Calculated properties

formula, symmetry, case, functional, remark, result
Pd₂PtAl₆, "P3m1, #156", -, DFT (r2SCAN), -, bulk modulus 115 GPa
OsAsSe, P21/c, -, r2SCAN+rVV10, -, calculated band gap 1.1 eV
(10-14)-oriented BaPbTe₂ surface, "R-3m, #166", -, r2SCAN+rVV10, -, ionization energy 4.7 eV
V3N2, R-3c, (01-12) surface, DFT (r2SCAN), -, work function 3.4 eV
CdSn3O7, P-1, -, DFT (r2SCAN), -, calculated least direct gap 1.51 eV
SbSiTe₃, "R-3, #148", -, HSE06+D3, -, net magnetic moment 0.0 μB/atom
LiZnInS3, R3m, -, DFT (r2SCAN), -, net magnetic moment 0.0 μB/atom
Ba2O, Ibam, -, DFT (r2SCAN), -, volume 50 Å³/atom
Pb₁₈Ti₅WO₃₆, "Cm, #8", -, r2SCAN+rVV10, -, formation energy -1.7 eV/atom
Sc₅AsS₆, "P-1, #2", elements: metals, DFT (r2SCAN), another defect is cheaper, energy of the cheapest swap of two unlike atoms 4.32 eV
(10-12)-oriented Ba₃Ti₁₄N₂₁ surface, "P3, #143", -, DFT (r2SCAN), -, surface energy 1.1 J/m2
layered perovskite K₂La₂Ti₃O₁₀, -, face: (0 0 1), DFT (r2SCAN), -, share of the equilibrium shape on {001} 70 %
Na8CaZnW2N8, C2, (10-1) surface, DFT (r2SCAN), -, ionization energy 4.1 eV
CrSnF7, Imma, -, DFT (r2SCAN), -, density 3.74 g/cm³; energy above competing phases 19 meV/atom; cohesive energy 4.25 eV/atom
Zn5SnS6, C2/m, -, r2SCAN+rVV10, -, net magnetic moment 0.0 μB/atom
Rh4Pd2Pt, R3m, -, DFT (r2SCAN), -, volume 14 Å³/atom
(011)-oriented W₂NiRhB₂ surface, "Pmn2₁, #31", without spin polarization, DFT (r2SCAN), -, surface energy 3.1 J/m2
Zr₉N₁₁, "Cm, #8", without spin polarization, DFT (r2SCAN), -, volume 14 Å³/atom
Ca4SiTe2, I-42d, -, hybrid DFT (HSE06), -, calculated band gap 1.6 eV
Ca₉Si₄O₁₆(O₂), "P2₁, #4", -, DFT (r2SCAN), -, depth of the self-trapped hole's level 3.63 eV; hole self-trapping energy 2.03 eV; depth of the level of a hole self-trapped on O 3.63 eV
Ni₄RuBe₄Te, "P4/nmm, #129", -, DFT (r2SCAN), the magnetic order is undecided, largest atomic moment 0.36 μB; magnetisation 0.01 T; size of the spin polarisation at Fermi level 1 %; lead of parallel spins over the best other order -1 meV per magnetic atom
Cu₅Al₅GeO₁₂, "Pm, #6", -, r2SCAN+U+rVV10, -, calculated band gap 2.5 eV
Cu4Mg4NiO9, Cm, -, hybrid DFT (HSE06), -, calculated band gap 3.3 eV
Sc8Se3S4, C2/m, -, DFT (r2SCAN), -, calculated band gap 0.0 eV